Calculated properties

LiO4Br, sheet / hybrid DFT (HSE06) / computed widest DOS gap near the Fermi level EF 5.502 eV / computed electronic gap between occupied and empty levels 5.502 eV
Li3Ga2 (R-3m), (0001) surface, 18.4 Å film / DFT-PBE / DOS within ~0.2 eV of EF 0.357 states/eV per atom
gallium (Cmce, #64), neutral interstitial B (B_i), 32-atom host supercell / DFT-PBE / largest atomic shift in the host crystal 0.948 Å
HfTiS4 (P21212) / DFT-PBE / mh* (harmonic average over directions) 0.240 mₑ / Hill-averaged shear modulus GH 40.78 GPa / Hill-averaged Young's modulus 99.65 GPa / highest zone-center phonon frequency of the computed cell 382.8 1/cm
Al3AuCo (11-20) (P3m1, #156), 4.1-Å-thick slab / DFT (LDA) / surface formation energy 1.68 J m-2
MnNbO4 (100) (I-4m2, #119), 5.9-Å-thick slab / DFT-PBE / net magnetic moment μ 0.67 μB per atom
wurtzite aluminum phosphide (10-10) (P63mc, #186), 16.8-Å-thick slab / hybrid DFT (HSE06) / computed Eg (direct) 2.690 eV [lab value: bulk AlP (zincblende, F-43m): smallest direct gap 3.63 eV (4 K, optical)]
Ba2O9SnSrZr2 (Cmmm, #65) / PW91 (remark: doubtful: it includes the strain energy of another functional's geometry) / formation energy -3.03 eV atom⁻¹
S5Se3Sn4 (R3m, #160), Sb-for-Sn substitution (SbSn) (next to 3 S and 3 Se), 25% Sb-doped / DFT-PBE / computed electronic gap between occupied and empty levels 0.000 eV
N4NaScZn4 (100) (P2/m, #10), 11.5-Å-thick slab / DFT-PBE / valence band maximum below the vacuum level 3.25 eV
Al2GaSiSr (11-20) (P-3m1, #164), 4.2-Å-thick slab / PET-MAD-S 1.6 (machine-learned potential) / surface formation energy 0.84 J m-2
HfSSe (P3m1, #156), sheet, 4-layer / PBE0@PBE / computed band gap 2.04 eV
NbSi4Ti (C2, #5), Ta-for-Ti substitution (TaTi), 1 out of 5 / DFT-PBEsol / a 3.527 Å / lattice parameter b 13.68 Å / lattice parameter c 3.573 Å / ⟨d⟩ from the doped site to its 10 NNs 2.669 Å / ΔV_atom/V_atom 0.707 %
C4Nb3Ta (11-20) (R-3m, #166), 7.9-Å-thick slab / vdW-DF-cx (remark: doubtful: it includes the strain energy of another functional's geometry) / surface formation energy 3.74 J m-2
As2In4PSb (Cmmm, #65), neutral P self-interstitial (P_i), 32-atom host supercell / DFT-PBEsol / largest atomic shift in the host crystal 0.475 Å
PbSSeSn, neutral antisite Sn on the Pb sublattice (SnPb) in a sheet, 36-atom cell, μi = μi(pure element) / PET-MAD-S 1.6 (machine-learned potential) / formation energy 0.38 eV
Al2GaIn9Se12 (P31m, #157) / rev-vdW-DF2 (remark: doubtful: it includes the strain energy of another functional's geometry) / In3GaSe4–In3AlSe4 mixing energy (P3m1 endmembers as reference) -1.679 meV atom⁻¹
w-aluminum nitride (10-10), 8.1-Å-thick slab / PBE+D3(BJ) / conduction band minimum below the vacuum level 3.15 eV [lab value: AlN (wurtzite, P63mc): electron affinity 1.9 eV (298 K)]
NbS3Se3W2, sheet / r2SCAN+SOC / DOS within ~0.4 eV of EF 0.326 states/eV per atom
In4N3P (P-43m, #215) / DFT-PBE / transverse sound velocity vt of the polycrystalline aggregate 2.641 km/s / Debye temperature (elastic) 333.3 K
Li2NaTe3Tl (P4/mmm, #123) / DFT (r2SCAN) / volume per atom 32.3 Å³/atom
sphalerite zinc selenide (110), 6.0-Å-thick slab / PBE+D4 / computed Eg (direct) 2.003 eV [lab value: bulk ZnSe (sphalerite, F-43m): band gap 2.58 eV (at Γ)]
rock salt lanthanum monoselenide (110), 4.3-Å-thick slab / DFT-PBE / work function φ 2.15 eV
In3GaN4 (P-43m) / DFT (r2SCAN) / bulk modulus B 152 GPa